crystal & method & remark & E_seg relative to the most stable bulk Rh site (negative = bound) [eV] \\
\hline
C GB diffusion in fcc Rh (along the Σ3(111)[1-10] STGB) & DFT (PBEsol) & the same calculation in r2SCAN missed its lab check & 0.00 \\